IrGe2 in C2/m; SCAN+rVV10 (remark: doubtful); density of states within about 0.4 eV of the Fermi level 0.324 states/eV per atom
Sc₆Sb₂P in #189; OFR2; density of states within about 0.4 eV of the Fermi level 1.119 states/eV per atom
Zn₂Au₂Ba₃P₄ in #164, point defect Hg_Zn, 1/8 substitution; optPBE-vdW; density of states within about 0.4 eV of the Fermi level 0.172 states/eV per atom
RuZrSb in #216; r2SCAN+SOC; density of states within about 0.4 eV of the Fermi level 1.078 states/eV per atom
W₈Ta₃Zr in #156; r2SCAN+SOC; density of states within about 0.4 eV of the Fermi level 0.652 states/eV per atom
InPd in #12, point defect Hg_In (next to 5 In and 6 Pd), 1/15 substitution; LDA; density of states within about 0.4 eV of the Fermi level 0.377 states/eV per atom
GaIn₅P₂Sb₄ in #1; r2SCAN+SOC; density of states within about 0.4 eV of the Fermi level 0.037 states/eV per atom
CoIr in #160; LDA (remark: not the ground state); density of states within about 0.4 eV of the Fermi level 1.338 states/eV per atom; spin polarisation near the Fermi level -12.10 %; largest spin moment on one atom 1.491 μB
CuY₂Mg₃ in #166; r2SCAN+D3(BJ)+SOC; density of states within about 0.4 eV of the Fermi level 0.797 states/eV per atom
B2 RuV, point defect Mo_V, 1/16 substitution; r2SCAN+rVV10; density of states within about 0.4 eV of the Fermi level 1.230 states/eV per atom
Bi₂CoSc₄Zr₂ in #38; r2SCAN; density of states within about 0.4 eV of the Fermi level 0.890 states/eV per atom
Ni₂RhTa in #38, neutral point defect Va_Ni (site 1 of 3), 32-atom supercell; HSE06; density of states within about 0.4 eV of the Fermi level 0.279 states/eV per atom
TiLa₃Sb₅ in #193, point defect Ga_Sb (8-fold site), 1/20 substitution; r2SCAN+SOC; density of states within about 0.4 eV of the Fermi level 0.381 states/eV per atom
In5Bi2Te in Fmm2, neutral Te vacancy, 32-atom cell; r2SCAN; density of states within about 0.4 eV of the Fermi level 0.456 states/eV per atom
AlZnTi₂ in #123, neutral point defect Ti_Zn, 32-atom supercell; r2SCAN; density of states within about 0.4 eV of the Fermi level 0.918 states/eV per atom
GaRh₂Hf in #123; PBEsol; density of states within about 0.4 eV of the Fermi level 0.478 states/eV per atom
CuRh₅Ti₄ in #123, point defect Ni_Cu, 1/4 substitution; PBEsol; density of states within about 0.4 eV of the Fermi level 0.914 states/eV per atom
Ni₂ZnSe₄ in #141; rev-vdW-DF2; density of states within about 0.4 eV of the Fermi level 0.624 states/eV per atom
WNb₆CN₆ in #8, point defect P_N (site 3 of 6), 1/12 substitution; HSE06; density of states within about 0.4 eV of the Fermi level 0.070 states/eV per atom
Y2PtAl in P4/mmm; SCAN+rVV10; density of states within about 0.4 eV of the Fermi level 0.416 states/eV per atom
Al₃CuY₃ in #2, neutral point defect Va_Al (next to 2 Al), 28-atom supercell; r2SCAN; density of states within about 0.4 eV of the Fermi level 0.805 states/eV per atom
Zn₄Cu₂La in #139; optB88-vdW; density of states within about 0.4 eV of the Fermi level 0.314 states/eV per atom
YMg₁₅ in #187, point defect Pb_Mg (site 1 of 5), 1/45 substitution; r2SCAN+SOC; density of states within about 0.4 eV of the Fermi level 0.460 states/eV per atom
Ni₄Hf₃As₄ in #1; mBEEF; density of states within about 0.4 eV of the Fermi level 0.319 states/eV per atom